[ωB97M-V//ωB97X-D3(BJ)] gas-phase dissociative ionization e⁻ + Mo(NtBu)2Cl2 → Mo(NtBu)Cl2 + NtBu⁺ (rearranged) + 2 e⁻ (remark: not checked against measurements; the double hybrid and the other functionals disagree): thermochemical threshold at 0 K = 10.19 eV
[ωB97M-V//ωB97X-D3(BJ)] gas-phase dissociative electron attachment e⁻ + Ir(Me-amd)(CO) → Ir(CO) + Me-amd⁻, Me-amd: N,N'-dimethylacetamidinato (remark: not checked against measurements): thermochemical threshold at 0 K = 1.76 eV
[PBE0-D3(BJ)//ωB97X-D3(BJ)] dissociative electron capture by SeH(SiH3) in the gas phase giving SeH + SiH3⁻ (remark: not checked against measurements): thermochemical threshold at 0 K = 1.86 eV
[PBE0-D3(BJ)//ωB97X-D3(BJ)] gas-phase electron-impact dissociative ionization CFBrI + e⁻ → I⁺ + CFBr + 2e⁻ (remark: not checked against measurements): thermochemical threshold at 0 K = 11.92 eV
[ωB97M-V//ωB97X-D3(BJ)] dissociative electron capture by gaseous VCl2 to give VCl⁻ and atomic chlorine (remark: not checked against measurements): thermochemical threshold at 0 K = 3.57 eV
[B2GP-PLYP-D3(BJ)//ωB97X-D3(BJ)] gas-phase dissociative ionization e⁻ + SeCl(SMe) → Se(SMe)⁺ + Cl + 2 e⁻ (remark: not checked against measurements): thermochemical threshold at 0 K = 10.74 eV
[PBE0-D3(BJ)//ωB97X-D3(BJ)] the gas-phase dissociative electron attachment e⁻ + MoOBr3 → MoOBr2 + Br⁻ (remark: not checked against measurements): thermochemical threshold at 0 K = -0.48 eV
[ωB97M-V//ωB97X-D3(BJ)] the gas-phase dissociative ionization e⁻ + Pt(CO)2(NH3) → Pt(CO)(NH3)⁺ + CO + 2 e⁻ (remark: not checked against measurements): thermochemical threshold at 0 K = 8.16 eV
[CCSD(T)//ωB97X-D3(BJ)] the gas-phase ion-pair formation e⁻ + SiF(NH2)3 → Si(NH2)3⁺ + F⁻ + e⁻ (remark: not checked against measurements): thermochemical threshold at 0 K = 9.10 eV
[r²SCAN-D4//ωB97X-D3(BJ)] the gas-phase dissociative ionization e⁻ + BF → B⁺ + F + 2 e⁻ (remark: not checked against measurements): thermochemical threshold at 0 K = 16.49 eV
[CCSD(T)//ωB97X-D3(BJ)] the gas-phase dissociative electron attachment e⁻ + SnH(OMe)2 → Sn(OMe)2 + H⁻ (remark: not checked against measurements): thermochemical threshold at 0 K = 0.14 eV
[ωB97M-V//ωB97X-D3(BJ)] gas-phase ion-pair formation e⁻ + CHCl=CHCl → CHClCCl⁺ + H⁻ + e⁻, parent molecule: (Z)-1,2-dichloroethylene (remark: not checked against measurements): thermochemical threshold at 0 K = 12.45 eV
[r²SCAN-D4//ωB97X-D3(BJ)] the gas-phase ion-pair formation e⁻ + SeOF → SeF⁺ + O⁻ + e⁻ (remark: not checked against measurements): thermochemical threshold at 0 K = 12.86 eV
[B2GP-PLYP-D3(BJ)//ωB97X-D3(BJ)] gas-phase dissociative electron attachment e⁻ + Zn(OiPr) → Zn + OiPr⁻ (remark: not checked against measurements): thermochemical threshold at 0 K = -0.44 eV
[r²SCAN-D4//ωB97X-D3(BJ)] loss of neutral SnCl3 on electron ionization of gaseous SnCl3(OSiH3) to leave a rearranged SiH3O⁺ cation and 2 free electrons (remark: not checked against measurements): thermochemical threshold at 0 K = 9.93 eV
[r²SCAN-D4//ωB97X-D3(BJ)] gas-phase electron-impact dissociative ionization CF2I + e⁻ → F⁺ + CFI + 2e⁻ (remark: not checked against measurements): thermochemical threshold at 0 K = 21.88 eV
[CCSD(T)//ωB97X-D3(BJ)] dissociative electron capture by gaseous MoOI2 to give MoI2⁻ and atomic oxygen (remark: not checked against measurements; a large triples correction): thermochemical threshold at 0 K = 3.80 eV
[ωB97M-V//ωB97X-D3(BJ)] the gas-phase dissociative electron attachment e⁻ + MoO2Cl2(OH2) → MoOCl2(OH2)⁻ (as loosely held pieces) + O (remark: not checked against measurements): thermochemical threshold at 0 K = 3.53 eV
[ωB97M-V//ωB97X-D3(BJ)] gas-phase dissociative electron attachment e⁻ + AlF3(OMe2) → AlF2(OMe2)⁻ (as loosely held pieces) + F (remark: not checked against measurements): thermochemical threshold at 0 K = 5.82 eV
[r²SCAN-D4//ωB97X-D3(BJ)] the gas-phase dissociative electron attachment e⁻ + HfCl3(acac) → HfCl3 + acac⁻, acac: acetylacetonato (remark: not checked against measurements): thermochemical threshold at 0 K = 2.79 eV
[PBE0-D3(BJ)//ωB97X-D3(BJ)] gas-phase dissociative electron attachment e⁻ + Ti(iPr)(OMe)3 → Ti(OMe)3⁻ + iPr (remark: not checked against measurements): thermochemical threshold at 0 K = 2.09 eV
[r²SCAN-D4//ωB97X-D3(BJ)] gas-phase EI fragmentation NbCl5(OH2) + e⁻ → [NbCl4(OH2)]⁺ + Cl + 2e⁻ (remark: not checked against measurements): thermochemical threshold at 0 K = 10.38 eV
[r²SCAN-D4//ωB97X-D3(BJ)] gas-phase ion-pair formation e⁻ + AlH2Ph → AlH2⁺ + Ph⁻ + e⁻ (remark: not checked against measurements): thermochemical threshold at 0 K = 10.09 eV
[B2GP-PLYP-D3(BJ)//ωB97X-D3(BJ)] the gas-phase dissociative ionization e⁻ + PtBr(CO) → Pt(CO) + Br⁺ + 2 e⁻ (remark: not checked against measurements): thermochemical threshold at 0 K = 14.18 eV
[PBE0-D3(BJ)//ωB97X-D3(BJ)] the gas-phase dissociative ionization e⁻ + N2H2 → NH⁺ + NH + 2 e⁻, parent molecule: diazene (remark: a ground state's spin is unsure): thermochemical threshold at 0 K = 18.77 eV
[B2GP-PLYP-D3(BJ)//ωB97X-D3(BJ)] gas-phase ion-pair process e⁻ + Si(OH)2 → Si(OH)⁺ + OH⁻ + e⁻ (remark: not checked against measurements): thermochemical threshold at 0 K = 10.17 eV
[ωB97M-V//ωB97X-D3(BJ)] gas-phase dissociative electron attachment e⁻ + SiMe2Br → SiMe2 + Br⁻ (remark: not checked against measurements): thermochemical threshold at 0 K = -0.30 eV
[B2GP-PLYP-D3(BJ)//ωB97X-D3(BJ)] gas-phase dissociative electron attachment e⁻ + AlMe2(OSiMe3) → AlMe2⁻ + OSiMe3 (remark: not checked against measurements): thermochemical threshold at 0 K = 5.14 eV
[ωB97M-V//ωB97X-D3(BJ)] gas-phase electron-impact dissociative ionization CCl3Br + e⁻ → Br⁺ + CCl3 + 2e⁻: thermochemical threshold at 0 K = 13.90 eV
[B2GP-PLYP-D3(BJ)//ωB97X-D3(BJ)] reaction Ga(OAc)2(g) + e⁻ → Ga(OAc)⁺(g) + OAc(g) + 2e⁻ (remark: not checked against measurements): thermochemical threshold at 0 K = 11.24 eV
[ωB97M-V//ωB97X-D3(BJ)] dissociative electron capture by gaseous HfF3Cl to give HfF2Cl⁻ and atomic fluorine (remark: not checked against measurements): thermochemical threshold at 0 K = 5.62 eV
[CCSD(T)//ωB97X-D3(BJ)] gas-phase dissociative electron attachment e⁻ + AlMe2(OSiH3) → AlMe2 + SiH3O⁻ (remark: not checked against measurements): thermochemical threshold at 0 K = 2.74 eV